DFT results

The Mg(Zr)-Nb(Zr) associate in monoclinic ZrO2 (charge -2, spin 1/2, about C1 symmetry, nucleus: Nb with 7 O at 1.99 to 2.28 Å, part of the defect and with the most spin) was studied in DD-PBE0 on HSE06 geometries (remark: transition-metal guests' couplings missed their lab check; much of the isotropic part may be the PAW potential's error; the PAW potential put a test molecule's isotropic part far off; the orbital term is left out, and may be large), where its ⁹³Nb isotropic hyperfine coupling constant equals -229 MHz.